First-principles data

compound & space group & case & functional & remark & specific surface energy [J/m2] & experiment \\
\hline
brookite TiO2 & Pbca & (010) surface, 4.6 Å film & r2SCAN & doubtful: it includes the strain energy of another functional's geometry & 1.0 & TiO2 (brookite, Pbca): mean surface energy 1 J/m² (calorimetry) \\